Simulation summary

β-Si₃N₄(0001) with OH and NH coverages of 6.0 and 6.0 nm⁻², band of the antisymmetric Hf-Cl stretch of Cl bonded to Hf (2 modes per cell) at the reacting site after the step O-H* + HfCl4 → O-HfCl3* + HCl, cell area 1.5 nm² by HSE06-D3(BJ) (remark: not checked against measurements; the product may have lower forms; less sure, as it couples to atoms that were held) -> IR band intensity per simulation cell (electric field along the surface normal) 15 km/mol